amorphous Ga-Zn oxide (Ga:Zn = 5:1), O atom (neighbours Ga at 1.77 Å (which has 4 O), Ga at 1.79 Å (4 O); 2.09 Å from the defect) at an O vacancy (charge +2; the missing O was bonded to 3 Ga; nearest metals Ga at 1.6 Å, Ga at 2.2 Å, Ga at 2.6 Å, Ga at 3.3 Å and Ga at 3.4 Å) by LAK on r²SCAN geometries (remark: such values missed their lab check; a learned potential made the glass; includes a lasting rearrangement of the glass) → quadrupole coupling C_Q of ¹⁷O -4.83 MHz, field-gradient asymmetry η 0.75
Sb_2 cluster on the clean GaAs(110) surface, best structure from the search, no reaction with the substrate by r²SCAN+rVV10 (remark: this method missed its lab check) → binding energy per atom against isolated adatoms (positive if bound) 0.43 eV, energy to detach one atom as an isolated adatom 0.86 eV, binding energy per atom against free atoms (positive if bound) 2.33 eV
amorphous indium zinc oxide (1:2 In:Zn) with one O replaced by Cl, O site, d(O–Zn) = 1.96, 2.03 Å and d(O–In) = 2.06, 2.46 Å in the pristine structure by HSE06 (relaxed in HSE06) (remark: a learned potential made the glass; not checked against measurements; one site in one model; includes a lasting rearrangement of the glass) → Fermi level, counted upwards from the conduction band minimum, at which the ion takes two electrons and parts into a neutral O vacancy and a distant ion (charge +1) 0.52 eV
wurtzite GaN (No. 186), substitutional Fe on the Ga site next to a F interstitial defect (Fe(Ga)–Fᵢ), lowest formation energy configuration for each q by r²SCAN (remark: not checked against measurements) → lowest principal value of the elastic dipole (positive if it expands the crystal) (charge -1, Fermi level at the valence band top) 10.2 eV, middle principal value of the elastic dipole (positive if it expands the crystal) (charge -1, Fermi level at the valence band top) 10.6 eV, highest principal value of the elastic dipole (positive if it expands the crystal) (charge -1, Fermi level at the valence band top) 13.2 eV
HfO2 (Pca21), F on O's site next to Ti on Hf's site, charge +2, spin 1/2, on the O site with 3 Hf at a mean 2.10 Å, about C1 symmetry, nucleus: Hf with 7 O at 2.11 to 2.22 Å, 2.16 Å from the atom with the most spin by r²SCAN on HSE06 geometries (remark: hardly checked against measurements for such a metal; the electron may be partly the host's own; the isotropic part lacks core polarization) → isotropic ¹⁷⁷Hf hyperfine coupling a -15.6 MHz, axial ¹⁷⁷Hf hyperfine coupling b (A∥ = a + 2b) -0.52 MHz
diamond cubic Si (Fd-3m), Sb on Si's site next to interstitial C, net spin 1 μB at charge 0 and 0 μB at charge -1 by DD-r²SCAN → mass-weighted displacement ΔQ between the charge states (0/-1) 3.24 amu^½ Å, largest displacement of an atom between the charge states (0/-1) 0.25 Å
reaction C6H6* → cyclo[CCHCHCHCHCH]* + H* on Ru/Si-terminated CsCl-type RuSi(110) precovered with 14.4 Si per nm², surface cell area 0.97 nm² by harmonic transition-state theory on optB88-vdW//rev-vdW-DF2 (remark: the same calculation in rev-vdW-DF2 missed its lab check on clean surfaces' barriers; the surface itself rearranges) → log10 of the backward rate constant in s⁻¹ (300 °C, per site at unit coverages) -0.2
AlI* → Al* + I* on Al/Ir-terminated IrAl(110) with 7.8 Cl/nm² preadsorbed, surface cell area 1.02 nm² by optB88-vdW//rev-vdW-DF2 (remark: this method puts whole depositions too far uphill; the layer rearranges into a higher form than its reference, and a lower one may exist; the surface itself rearranges; an adsorbed state may be short-lived) → reaction energy (each species adsorbed separately) 3.29 eV
RuF₅* + Al* → RuF₄* + AlF* step on Al-terminated RuAl(100) bearing an Al precoverage of 14.9 atoms per nm², surface cell area 1.07 nm² by optB88-vdW//rev-vdW-DF2 (remark: the same calculation in rev-vdW-DF2 missed its lab check on clean surfaces' barriers; the surface itself rearranges; it may split as it lands; the layer is metastable; the barrier may be too low, as DFT didn't follow the whole path; further bonds break past the saddle) → activation barrier from the separately adsorbed reactants 0.37 eV
perovskite SrZrO₃ with 1 substitutional Zn_Zr and 1 V_O in 8 formula units, most stable configuration found, fully relaxed, P1 symmetry, pseudocubic a ≤ b ≤ c by r²SCAN+rVV10 (remark: not checked against measurements) → lattice constant a 4.083 Å, lattice constant b 4.087 Å, lattice constant c 4.093 Å, volume per formula unit 68.30 Å³, mean bond angle at the anions that join octahedra 156.4 degrees, largest deviation of a cell angle from 90° 0.3 degrees
H abstraction from (CH₃)₂NNH₂* to give CH₃N(CH₂)NH₂* and H* on Mo(110) bearing 1.7 PhEt per nm², 1.75 nm² cell, PhEt: ethylbenzene by harmonic transition-state theory on r²SCAN+rVV10//rev-vdW-DF2 (remark: the same calculation in rev-vdW-DF2 missed its lab check on clean surfaces' barriers; the search may have missed a lower arrangement of the layer; any barrier to entering the layer is left out; may be too fast, as any rise to the separated fragments isn't counted) → log10 of the reaction probability per collision from the gas (300 °C, if the layer doesn't block it) 0.0
cubic Y₂O₃, substitutional Al on the Y site next to substitutional Hf on the Y site (Al(Y)–Hf(Y)), charge 0, spin 1/2, on the Y site with 6 O at a mean 2.28 Å and the Y site with 6 O at a mean 2.28 Å, about C1 symmetry, nucleus: Y with 6 O at 2.26 to 2.35 Å, 3.8 Å from the atom with the most spin by PBEsol on HSE06 geometries (remark: hardly checked against measurements for such a metal; the orbital term is left out, and may be large; the isotropic part lacks core polarization) → isotropic ⁸⁹Y hyperfine coupling a -22.9 MHz, axial ⁸⁹Y hyperfine coupling b (A∥ = a + 2b) -2.34 MHz
reaction Pt(CH3)3(Cp)* → Pt(CH3)2(Cp)* + CH3* on Si-terminated PtSi(011) (axes b < a < c) precovered with 2.5 H per nm², surface cell area 1.58 nm² by RPBE//rev-vdW-DF2 (remark: only an estimate, as no saddle converged; it binds differently on the clean surface) → energy of the transition state less that on the clean surface, both relative to the gas 0.18 eV
non-crystalline Ta₂O₅ carrying 4.7 OH per nm² of surface, surface O atom (bonded to H and 3 Ta; 2.6 Å below the adsorbate-free surface's top heavy atom) beside the adsorbed product of the step O-H* + O-Ta(NtBu)(NEt2)2* → (O)2Ta(NtBu)(NEt2)* + HNEt2 (earlier: Ta(NtBu)(NEt2)3 binds at O-H and loses NEt2 as HNEt2), surface coverage 0.79 nm⁻² by PBEsol ΔSCF on r²SCAN+rVV10 geometries (remark: its lab check passed, but had no case like this; one small patch, and a learned potential made the glass; the surface is metastable, as it has a lower form; the product may have lower forms) → core-level O 1s binding energy (from the vacuum level of the adsorbate-free surface, calibrated to one measured line) 536.61 eV, core-level O 1s binding-energy shift (relative to the substrate's own line) 1.27 eV
a-Si₃N₄ (NH₂ areal density = 4.3 nm⁻², NH areal density = 4.3 nm⁻²), etch step (*N)Si(OH)3 + H2O(g) → *NH + Si(OH)4(g) (H2O breaking the last Si-N back bond, with a neighbouring group of the surface as the proton's relay; once the site has reacted with 2 H2O), reaction site: Si, initial bonds to O: 1.62, 1.64 and 1.64 Å, to N: 1.75 Å, bond broken: 1.75 Å, cell area: 1.16 nm² by transition-state theory on RPBE//r²SCAN+rVV10 (remark: r2SCAN+rVV10 missed its lab check on barriers; its edge-sharing tetrahedra may be unusually reactive; one patch of a glass that a learned potential made; one site of one small amorphous model; the surface is metastable, as it has a lower form; this method's largest rise lies between other states) → log10 of the rate of crossing the barrier in s⁻¹ (from the gas at 1 Torr, per free site, 25 °C) -11.9, log10 of the rate of crossing the barrier in s⁻¹ (from the gas at 1 Torr, per free site, 250 °C) -5.4, log10 of the rate of crossing the barrier in s⁻¹ (from the gas at 1 Torr, per free site, 600 °C) -1.8, log10 of the rate constant of crossing the barrier in s⁻¹ (from the adsorbed state, 25 °C) -4.0
reaction Ir(hfac)(CO)2(g) + BH3(g) → Ir(s) + BH2OC(CF3)(CHC(CF3)(O))(g) + 2 CO(g) + 1/2 H2(g), hfac: hexafluoroacetylacetonate by r²SCAN+rVV10//rev-vdW-DF2 (remark: this method missed its lab check, putting depositions too far uphill) → electronic reaction energy -0.40 eV, reaction free energy with each gas at 1 bar (200 °C) -1.44 eV, reaction free energy with each gas at 1 bar (300 °C) -1.65 eV, reaction free energy with each gas at 1 bar (400 °C) -1.85 eV
Mn on the Si site at the (101) twin boundary in MnP-type NiSi, areal solute density 1/1.01 nm⁻² by r²SCAN (remark: not checked against measurements) → segregation energy from a substitutional site in bulk NiSi (negative if bound) (most stable site) -0.38 eV
N_O defect near the interface between amorphous HfO₂ and the amorphous In₂O₃ beneath it, 2.3 Å into the a-In₂O₃ from interface 1 by HISS (remark: one site in one model; a metastable level in HSE06; includes a wider rearrangement of the stack; its depth differs with its charge; the same calculation in HSE06 missed its lab check) → transition level above valence band of amorphous In2O3 (+6/+5) 1.74 eV
Mn-substituted ZnO in the zinc blende structure, with a Mn cation site fraction of 33.3%, cell and ions relaxed to zero stress, single Zn₃₂Mn₁₆O₄₈ SQS cell by r²SCAN (remark: not checked against measurements; an electronic state is unsure; a structure has almost no gap, so the k-mesh may be too coarse) → energy relative to the wurtzite phase 16.6 meV per formula unit
4H-SiC, substitutional Ca on the Si site (Ca(Si)), 4H polytype, charge -2, on the Si site with 4 C at 1.88 to 1.89 Å, atom: Si with 4 C at 1.79 to 1.93 Å, 3.1 Å from the defect by r²SCAN → Bader charge of Si (ground state) 2.74 e, change in the Bader charge of Si (from the perfect crystal) 0.01 e
Aurivillius-phase Ta₂Bi₂SrO₉ (No. 36), N interstitial defect (Nᵢ), growth conditions chosen to minimise the dopant's formation energy, N chemical potential -1.03 eV referenced to the element by r²SCAN with HSE06 band edges (remark: a lower state may be missing; not checked against measurements) → formation energy with Fermi level at valence band top (charge -3) 12.87 eV, formation energy with Fermi level in mid gap 3.70 eV
N adatom on a freestanding GaS monolayer by HSE (remark: the same atoms are lower as another defect; such sites, shapes and spins missed their lab check) → net spin moment (charge +1) 2 μB, distance from the N atom to its nearest neighbour, S (charge +1) 1.54 Å, height of the N atom above the sheet's outer atomic plane (charge +1) 0.12 Å, Bader charge of the N atom (charge +1) -1.20 e, net spin moment (charge 0) 1 μB, distance from the N atom to its nearest neighbour, S (charge 0) 1.60 Å
RuO₂ (No. 136), V_Ru–Cl complex by PBEsol on rescaled r²SCAN geometries (remark: not checked against measurements; run without spin, though r2SCAN would give the crystal moments) → log10 of the vacancies per host atom needed to trap half of the Cl (100 °C) -44.0, log10 of the vacancies per host atom needed to trap half of the Cl (400 °C) -24.5, log10 of the vacancies per host atom needed to trap half of the Cl (800 °C) -15.5
7 at.% F-doped silica glass (SiOF) modeled as Si₃₆F₈O₆₈, one Kr atom, at one cell's bottleneck, in a ring of 10 Si and 10 O atoms, centred 1.65 Å from the nearest atom of the undisturbed glass, closest contact Kr to F 2.71 Å, at the transition state by r²SCAN+rVV10 (remark: the glass is a bond-switching model) → harmonic wavenumber of the guest with the glass held still (highest mode) 170 cm-1, harmonic wavenumber of the guest with the glass held still (2nd highest mode) 100 cm-1
Nb on Mo's site beside P on S's site in free-standing monolayer 2H-MoS2 by HSE (remark: may be a broken-symmetry spin state; such sites, shapes and spins missed their lab check) → net spin moment (charge +1) 1 μB, net spin moment (charge 0) 0.0 μB
gaseous GeHF3, name: trifluorogermane by G0W0@ωB97X-D3(BJ)//ωB97X-D3(BJ) → binding energy of occupied level 1 (counted from the highest, with levels of like energy grouped) 14.7 eV, binding energy of occupied level 2 (counted from the highest, with levels of like energy grouped) 15.5 eV, binding energy of occupied level 3 (counted from the highest, with levels of like energy grouped) 16.1 eV, binding energy of occupied level 4 (counted from the highest, with levels of like energy grouped) 17.3 eV, binding energy of occupied level 5 (counted from the highest, with levels of like energy grouped) 17.5 eV
gaseous HfMeF2, name: difluoro(methyl)hafnium by G0W0@ωB97X-D3(BJ)//ωB97X-D3(BJ) (remark: not checked against measurements) → binding energy of occupied level 7 (counted from the highest, with levels of like energy grouped) 15.4 eV, binding energy of occupied level 8 (counted from the highest, with levels of like energy grouped) 15.9 eV, binding energy of occupied level 9 (counted from the highest, with levels of like energy grouped) 22.0 eV, binding energy of occupied level 10 (counted from the highest, with levels of like energy grouped) 35.3 eV
amorphous Ga-Zn-O with Ga:Zn = 2:1, O atom (bonded to 2 Ga and 1 Zn; 3.95 Å from the defect) at interstitial H (charge -1; as H on metal; nearest metals Ga at 1.5 Å, Zn at 2.2 Å, Ga at 2.7 Å, Ga at 3.2 Å and Zn at 3.7 Å) by LAK on r²SCAN geometries (remark: such values missed their lab check; a learned potential made the glass; usually not the lowest form at this charge) → quadrupole coupling C_Q of ¹⁷O -4.63 MHz
Hf segregant at the Ta-terminated Cu(111)/WC-type TaN(0001) coincidence interface, one solute atom per 0.66 nm², with TaN strained -0.6% and -0.6% to fit a 4:3 surface-cell match at 30° rotation by GGA-PBEsol (remark: not checked against measurements; an idealized interface, with no sites tried inside the TaN) → segregation energy from a substitutional site in bulk Cu (negative if bound) (most stable site) -0.09 eV
bare Rh(111) slab, O atom (in C5H7CuO2; bonded to C and Cu; one of 2 alike) of the adsorbed product of the step Cu(acac)2 → Cu(acac)* + acac*, surface coverage 1.01 nm⁻² by r²SCAN+rVV10 (remark: the product may have lower forms) → bond length O-C 1.25 Å, bond length O-Cu 2.02 Å, height above the adsorbate-free surface's top heavy atom 2.9 Å
rutile TiO₂, substitutional Ru on the Ti site (Ru(Ti)), M_tot = 2 μ_B at q = +2, M_tot = 3 μ_B at q = +1 by HSE (remark: depends on the cell's size; the host also self-traps holes; such energies were too low in their lab check) → vertical photoionization energy (hole release from charge +2) 1.47 eV
wurtzite Al0.67Sc0.33N with Mg on 2.08% of the cation sites and Si on 2.08% of the cation sites, stress-free, one quasi-random Al30Sc16SiMgN48 cell, lowest unconstrained path found for polarization reversal in 48 formula units by r²SCAN+rVV10 (remark: not checked against measurements) → switching barrier 60.6 meV per formula unit